DFT results

DFT (r2SCAN) gives Co_Ta at the (112) CTB in Ta (tantalum) (Im-3m, #229) (translated along the interface relative to the ideal geometry) a magnetic moment of Co (on the site nearest the fault plane) of 1.33 μB and a magnetic moment of Co (far from the fault) of 1.40 μB.